DFT results

| crystal | space group | case | theory | remark | change in work of separation per H solute atom vs. the undoped crystal, without surface relaxation [eV] | critical stress σ<sub>c</sub> for rigid cleavage, estimated at the r²SCAN peak-stress opening [GPa] | relative shift of the maximum traction from the pure-crystal value, estimated at the opening of maximum traction in r2SCAN [%] |
|---|---|---|---|---|---|---|---|
| Rh | Fm-3m | cleavage along a (111) plane decorated with H interstitials, H areal density 5.33 nm⁻², i.e. 1 per 3 in-plane primitive cells, uncharged cell, interlayer spacing 2.19 Å at the cut | r2SCAN+rVV10 on r2SCAN geometries | not checked against measurements; r2SCAN probably overstates the clean faces' magnetism | -0.75 | 33.4 | -10.2 |